gas-phase reaction CH3CH2CCH → CH3CHCCH + H by optB88-vdW//PBE0-D3(BJ) (remark: not checked against measurements) → Δ_rH(298 K) 348.5 kJ mol⁻¹
protonolysis reaction WOCl₄(g) + HI(g) → WOCl₃I(g) + HCl(g) by PW6B95-D3(BJ)//ωB97X-D3(BJ) (remark: the same calculation in ωB97M-V missed its lab check on transition metals' reaction enthalpies) → Δ_rH(298 K) 5.5 kJ mol⁻¹
the gas-phase reaction WO2 → WO + O by ωB97M(2)//PBE0-D3(BJ) (remark: not checked against measurements; spin-orbit coupling is treated only roughly; a ground state's spin is unsure) → Δ_rH(298 K) 666.6 kJ mol⁻¹
gas-phase reaction TaF4(NMe2) → TaHF4 + MeN=CH2 by r²SCAN-D4//PBE0-D3(BJ) (remark: not checked against measurements) → ΔH_rxn at 298 K 220.3 kJ mol⁻¹
gas-phase silylation Ta((CH3)3CN)(N(CH3)2)3 + Si2H6 → Ta((CH3)3CN)(N(CH3)2)2(SiH3) + SiH3N(CH3)2 by PBE0-D3(BJ)//ωB97X-D3(BJ) (remark: not checked against measurements) → Δ_rH(298 K) 31.4 kJ mol⁻¹
gas-phase reaction Al(CH2CHCH2)I2 → Al(CH2CHCH)I + HI by ωB97M-V//PBE0-D3(BJ) (remark: not checked against measurements) → Δ_rH(298 K) 227.7 kJ mol⁻¹
abstraction reaction HfCl₄ + SiH₃ → HfCl₃ + SiH₃Cl in the gas phase by ωB97M-V//ωB97X-D3(BJ) (remark: this method missed its lab check on transition metals' reaction enthalpies; strong spin-orbit coupling is left out) → Δ_rH(298 K) 36.0 kJ mol⁻¹, Gibbs free energy change for the reaction at 100 °C and 1 bar 31.2 kJ mol⁻¹, Gibbs free energy change for the reaction at 200 °C and 1 bar 30.2 kJ mol⁻¹, Gibbs free energy change for the reaction at 300 °C and 1 bar 29.3 kJ mol⁻¹, Gibbs free energy change for the reaction at 400 °C and 1 bar 28.4 kJ mol⁻¹
vapor-phase conversion of HfI₄ and SiH₂Cl₂ into HfClI₃ and SiH₂ClI by exchange of ligands by PW6B95-D3(BJ)//ωB97X-D3(BJ) (remark: not checked against measurements) → Δ_rH(298 K) 3.1 kJ mol⁻¹
gas-phase reaction WH6 + H2O → WH5(OH) + H2 by CCSD(T)//PBE0-D3(BJ) (remark: not checked against measurements) → ΔH_rxn at 298 K -146.9 kJ mol⁻¹
gas-phase reaction Hf(CH3O)3Cp + Si(NH2)4 → Hf(CH3O)2(NH2)Cp + Si(NH2)3(OCH3), second reactant: a molecular model of an amino group; surface modeled: silicon nitride by ωB97M-V//ωB97X-D3(BJ) (remark: not checked against measurements) → Δ_rH(298 K) 22.0 kJ mol⁻¹, Gibbs free energy change for the reaction at 100 °C and 1 bar 14.7 kJ mol⁻¹, Gibbs free energy change for the reaction at 200 °C and 1 bar 12.5 kJ mol⁻¹, Gibbs free energy change for the reaction at 300 °C and 1 bar 10.1 kJ mol⁻¹, Gibbs free energy change for the reaction at 400 °C and 1 bar 7.6 kJ mol⁻¹
gas-phase reaction CH3C(O)CHCCH2 → CH2CCHCO + CH3 by r²SCAN-D4//PBE0-D3(BJ) (remark: not checked against measurements) → Δ_rH(298 K) 333.7 kJ mol⁻¹
gas-phase reaction Ge(NEtMe)2 → Ge(NHMe)(NEtMe) + C2H4 by r²SCAN-D4//PBE0-D3(BJ) (remark: not checked against measurements) → ΔH_rxn at 298 K 73.8 kJ mol⁻¹